Calculated properties

Task: estimate the transition-state theory on r²SCAN+rVV10 result for tris(methylcyclopentadienyl)yttrium adsorbed on a full inhibitor layer of butanethiol (bound by BuSH → C4H9S* + ½ H2; 5.6 per nm²) on bare TiN(100) surface (A = 1.78 nm² per cell) (remark: not checked against measurements; its electronic state is in doubt; the reference layer relaxed to a lower form; with estimated vibrations).
Answer: lg(k_des/s⁻¹), molecular desorption, T = 150 °C 12.7

Q: What does transition-state theory on HSE06-D3(BJ)//r²SCAN+rVV10 give for tricarbonyl(trimethylenemethane)ruthenium adsorbed on a full inhibitor layer of (dimethylamino)trimethylsilane (bound by SiMe3(NMe2) + H* → SiC3H9* + C2H7N; 3.3 per nm²), less one molecule per cell, on Si0.5Ge0.5(100):OH,H with OH on Si and H on Ge in each dimer, alternating sides along the row (A = 1.22 nm² per cell) (remark: not checked against measurements; one random arrangement of the alloy; with estimated vibrations)?
A: The lg(k_des/s⁻¹), molecular desorption, T = 150 °C is 11.9 and the lg(k_des/s⁻¹), molecular desorption, T = 250 °C is 13.0.

Q: What does optB88-vdW//r²SCAN+rVV10 give for methoxo(methyl)bis(methylcyclopentadienyl)hafnium adsorbed on a full inhibitor layer of aniline (bound by aniline → C6H6N* + ½ H2; 2.7 per nm²) on bare W(110) slab (A = 1.48 nm² per cell) (remark: not checked against measurements)?
A: The molecular ΔE_ads (negative for binding) is -1.18 eV.

Task: estimate the rev-vdW-DF2//r²SCAN+rVV10 result for H2 adsorbed on AlN(0001), with NH2 on three in four of the top Al atoms and NH3 on the rest, carrying the product of N-H* + Ru(acac)3 → N-Ru(acac)2* + Hacac (A = 1.00 nm² per cell) (remark: not checked against measurements; the polar slab has an unscreened field; the precursor's own reaction is doubtful).
Answer: molecular ΔE_ads (negative for binding) -0.10 eV

Q: What does transition-state theory on optB88-vdW//r²SCAN+rVV10 give for the reaction acetone → C3H5O* + H* (as an enolate) on amorphous HfO2 with 6.7 OH per nm² (1.19 nm² cell, gas at 10 Pa) (remark: r2SCAN+rVV10 missed its lab check on sticking probabilities; a by-product's leaving isn't counted; one patch of a glass that a learned potential made; the product can fall back, so it assumes a further step that takes 1 s; with estimated vibrations)?
A: The log10 of the net turnover frequency in s⁻¹ at 150 °C, neglecting competing reactions is -9.9, the log10 of the net turnover frequency in s⁻¹ at 250 °C, neglecting competing reactions is -10.9, the log10 of the net turnover frequency in s⁻¹ at 350 °C, neglecting competing reactions is -11.6 and the log10 of the net turnover frequency in s⁻¹ at 450 °C, neglecting competing reactions is -12.1.

Q: What does rev-vdW-DF2//r²SCAN+rVV10 give for the reaction Ru(tmm)(CO)3 → Ru(tmm)(CO)2* + CO* (Ru(tmm)(CO)3 = tricarbonyl(trimethylenemethane)ruthenium) at a full inhibitor layer of aniline (bound by aniline → C6H6N* + ½ H2; 3.7 per nm²) on bare Cu(110) (1.08 nm² cell) (remark: not checked against measurements)?
A: The reaction energy from the separated reactants to the adsorbed products is 0.14 eV.

Task: estimate the rev-vdW-DF2//r²SCAN+rVV10 result for the reaction RuO4 → RuO3* + O* at a full inhibitor layer of (dimethylamino)dimethyl(octyl)silane (bound by SiMe2(nOct)(NMe2) → SiC12H28N* + ½ H2; 1.9 per nm²), less one molecule per cell, on bare Ru(0001) (1.57 nm² cell) (remark: not checked against measurements; the reference layer relaxed to a lower form).
Answer: TS energy relative to separated reactants -4.34 eV and ΔETS = ETS(with inhibitor) − ETS(without inhibitor), best site on each surface 0.20 eV

Task: estimate the transition-state theory on r²SCAN+rVV10 result for H2 adsorbed on a full inhibitor layer of butanethiol (bound by BuSH + OH* → C4H9S* + H2O; 4.1 per nm²) on native oxide of molybdenum, modeled as amorphous MoO3 with 4.1 OH per nm² (10 Pa gas pressure, 1.46 nm² cell) (remark: this method missed its lab check on layers' densities and losses; one patch of a glass that a learned potential made).
Answer: log10 of the equilibrium fractional coverage of the molecular (non-dissociated) precursor state at 250 °C, ignoring its reactions -7.8